First-principles data

1. SrCuMn₂F₈ (Cmmm, orthorhombic): PBEsol magnetic moment 0.8 Bohr magnetons per atom
2. MnCu₃Zn₄ (P4/mmm, tetragonal): WC magnetic moment 0.3 Bohr magnetons per atom
3. Nb₉Fe₂Co₂Si (I4/mcm, tetragonal): PBE magnetic moment 0.0 Bohr magnetons per atom
4. NdRu₂CP (Cmcm, orthorhombic): OFR2 magnetic moment 0.6 Bohr magnetons per atom
5. CrNi₃ (Pmmm, orthorhombic), (001) in-plane biaxial strain of +1.5%: TASK magnetic moment 0.9 Bohr magnetons per atom
6. 1T-Li₂NiO₂, ↑↑↓ spin order: HSE06 magnetic moment 0.1 Bohr magnetons per atom
7. TiCo₂Sn (P4/mmm, tetragonal), (001) in-plane biaxial strain of +1%: LDA magnetic moment 0.3 Bohr magnetons per atom [measured: unstrained TiCo2Sn (Heusler, L2_1, Fm-3m): saturation moment per atom 0.472 μB]
8. Cr₂Fe₅Pd₃ (P2/m, monoclinic): optB86b-vdW (remark: doubtful) magnetic moment 0.9 Bohr magnetons per atom
9. W₂FePt₉ (P4/mmm, tetragonal): LDA (VWN) magnetic moment 0.2 Bohr magnetons per atom
10. KUF₆ (R3̄, rhombohedral): N12 magnetic moment 0.1 Bohr magnetons per atom
11. CdLa₂MnO₆ (R3̄, rhombohedral): HLE17 magnetic moment 0.3 Bohr magnetons per atom
12. VTi₄S₆Se₄ (P3m1, trigonal): rVV10 magnetic moment 0.1 Bohr magnetons per atom
13. Ba₃Ni₂O₅ (Immm, orthorhombic): PBEsol magnetic moment 0.1 Bohr magnetons per atom
14. manganese disulfide (P6₃mc, hexagonal): HSE06 magnetic moment 1.0 Bohr magnetons per atom
15. MnIr3Ga4 (Im-3m): r²SCAN (remark: not the ground state) magnetic moment 0.3 Bohr magnetons per atom
16. Fe₅Ir (Cmmm, orthorhombic), at 7.5 GPa: PBEsol magnetic moment 2.1 Bohr magnetons per atom
17. Co₃Si (Cmcm, orthorhombic): LDA magnetic moment 0.7 Bohr magnetons per atom
18. Mn₂NiIn₃ (P4/mmm, tetragonal), under biaxial strain of +3% in the (110) plane, other dimensions fixed: r²SCAN magnetic moment 1.2 Bohr magnetons per atom
19. CrCo2 (Cm): r²SCAN (remark: doubtful) magnetic moment 0.5 Bohr magnetons per atom
20. Mn₂Ag₂AsS₆ (C2/m, monoclinic), ferromagnetic order: HSE06 magnetic moment 0.6 Bohr magnetons per atom
21. MnCu₄S₅ (I4̄, tetragonal): LDA magnetic moment 0.2 Bohr magnetons per atom
22. chromium monosulfide (P6₃/mmc, hexagonal), using the CrSe cell parameters: r²SCAN magnetic moment 2.0 Bohr magnetons per atom
23. Hf₃V₃GeSi₂ (P6̄2m, hexagonal): PBEsol magnetic moment 0.2 Bohr magnetons per atom
24. Mn₈Cr (I4/mmm, tetragonal): LDA magnetic moment 0.3 Bohr magnetons per atom